First-principles data

formula	system	functional	remark	transition-state energy relative to the separated reactants [eV]	activation energy from the adsorbed state [eV]	change in transition-state energy due to the inhibitor (inhibited − uninhibited, most favorable site on each) [eV]
model SiOCH: methylated a-SiO₂, 2.8 Si-CH₃ nm⁻², 1.4 OH nm⁻²	reaction Ru(tmm)(CO)3 → Ru(tmm)(CO)2* + CO (Ru(tmm)(CO)3 = tricarbonyl(trimethylenemethane)ruthenium) at a full inhibitor layer of pivalic acid (bound by tBuCOOH + OH* → C5H9O2* + H2O; 0.7 per nm²), surface cell area 1.45 nm²	rev-vdW-DF2//r2SCAN+rVV10	not checked against measurements; a spectator ligand has slipped on or left its metal; from a constrained structure, not a true saddle; one patch of a glass that a learned potential made; the constraint may raise the top; the slab may have a lower form; the true top may be higher	1.97	2.46	0.76